| Crystal | Space group | Case | Theory | Calculated band gap [eV] |
|---|---|---|---|---|
| Bi2SSeI2 | Pm, No. 6 | sheet, 1-layer | DFT-LDA | 1.5 |